Calculated properties

Calculations on a Zn atom (with a share of the trapped electrons; neighbours O at 1.98, 2.01 and 2.08 Å; nearest metal In at 2.71 Å; 1.56 Å from the defect) at an O vacancy (charge 0; the missing O was bonded to 3 In and 1 Zn; nearest metals Zn at 1.6 Å, In at 2.0 Å, In at 2.3 Å, In at 2.5 Å and Zn at 3.0 Å) in amorphous form of InGaZnO₄ with DFT-r2SCAN (remark: not checked against measurements; a learned potential made the glass; with the core hole its sign may differ) yield an initial-state Zn 1s core-level binding energy shift relative to the Zn average in the defect-free film of 0.87 eV and a Zn 1s BE shift (initial state only, same atom, defective minus pristine) of 0.65 eV. With DFT-r2SCAN, we obtain for a Zn atom (bonded to 4 O; 3.18 Å from the defect) at interstitial H (charge -1; as H on metal; nearest metals Zn at 1.6 Å, Zn at 1.9 Å, In at 2.7 Å, Zn at 2.9 Å and Zn at 2.9 Å) in amorphous ternary oxide containing indium and zinc in a mole ratio of 1 to 3 (remark: not checked against measurements; a learned potential made the glass; usually not the lowest form at this charge; includes a lasting rearrangement of the glass; without the cell's charged background, about 0.2 eV higher per unit of positive charge; with the core hole its sign may differ) an initial-state Zn 1s core-level binding energy shift relative to the Zn average in the defect-free film of -0.07 eV and a Zn 1s BE shift (initial state only, same atom, defective minus pristine) of 0.14 eV. Calculations on a Zn atom (bonded to 4 O and 1 H; to 4 O without the defect; 1.87 Å from the defect) at interstitial H (charge -1; as H on metal; nearest metals Zn at 1.6 Å, Zn at 1.9 Å, Zn at 2.6 Å, Zn at 2.8 Å and Zn at 2.9 Å) in amorphous oxide with a metal composition of In:Ga:Zn = 1:1:4 with DFT-r2SCAN (remark: not checked against measurements; a learned potential made the glass; usually not the lowest form at this charge; includes a lasting rearrangement of the glass; without the cell's charged background, about 0.2 eV higher per unit of positive charge; with the core hole its sign may differ) yield an initial-state Zn 1s core-level binding energy shift relative to the Zn average in the defect-free film of 0.35 eV and a Zn 1s BE shift (initial state only, same atom, defective minus pristine) of 0.46 eV. Calculations on a Zn atom (bonded to 4 O; 3.95 Å from the defect) at an O vacancy (charge +2; the missing O was bonded to 4 In; nearest metals In at 2.2 Å, In at 2.4 Å, In at 2.4 Å, In at 2.4 Å and Zn at 3.6 Å) in amorphous oxide with a metal composition of In:Ga:Zn = 5:1:3 with DFT-r2SCAN (remark: not checked against measurements; a learned potential made the glass; without the cell's charged background, about 0.2 eV higher per unit of positive charge; with the core hole its sign may differ) yield an initial-state Zn 1s core-level binding energy shift relative to the Zn average in the defect-free film of 0.28 eV and a Zn 1s BE shift (initial state only, same atom, defective minus pristine) of 0.30 eV. Calculations on a Zn atom (bonded to 4 O; 3.35 Å from the defect) at an O vacancy holding one H (charge +1; as H on metal; the missing O was bonded to 3 In and 1 Zn; nearest metals Zn at 2.2 Å, In at 2.2 Å, In at 2.3 Å, In at 2.3 Å and Zn at 3.4 Å) in amorphous In-Zn oxide (In:Zn = 2:1) with DFT-r2SCAN (remark: not checked against measurements; a learned potential made the glass; without the cell's charged background, about 0.2 eV higher per unit of positive charge; with the core hole its sign may differ) yield an initial-state Zn 1s core-level binding energy shift relative to the Zn average in the defect-free film of -0.44 eV and a Zn 1s BE shift (initial state only, same atom, defective minus pristine) of -0.29 eV. Calculations on a Zn atom (neighbours O at 1.90, 1.96 and 2.00 Å; H at 1.64 Å; nearest metal Zn at 2.70 Å; 1.64 Å from the defect) at an O vacancy holding one H (charge -1; as H on metal; the missing O was bonded to 1 In, 1 Ga and 2 Zn; nearest metals In at 1.7 Å, In at 2.1 Å, Zn at 2.2 Å, Ga at 2.7 Å and Zn at 3.2 Å) in amorphous oxide with a metal composition of In:Ga:Zn = 1:1:2 with DFT-r2SCAN (remark: not checked against measurements; a learned potential made the glass; metals trap two of the electrons, and in HSE06 such forms are almost never as stable as charge +1; includes a lasting rearrangement of the glass; without the cell's charged background, about 0.2 eV higher per unit of positive charge; with the core hole its sign may differ) yield an initial-state Zn 1s core-level binding energy shift relative to the Zn average in the defect-free film of 0.27 eV and a Zn 1s BE shift (initial state only, same atom, defective minus pristine) of 0.09 eV. Calculations on a Zn atom (bonded to 4 O; 2.99 Å from the defect) at interstitial H (charge +1; as a hydroxyl; nearest metals Zn at 2.6 Å, Zn at 2.7 Å, Zn at 2.8 Å, Zn at 3.0 Å and Zn at 3.0 Å) in amorphous ternary oxide containing gallium and zinc in a mole ratio of 1 to 5 with DFT-r2SCAN (remark: not checked against measurements; a learned potential made the glass; includes a lasting rearrangement of the glass; without the cell's charged background, about 0.2 eV higher per unit of positive charge; with the core hole its sign may differ) yield an initial-state Zn 1s core-level binding energy shift relative to the Zn average in the defect-free film of -0.17 eV and a Zn 1s BE shift (initial state only, same atom, defective minus pristine) of -0.06 eV.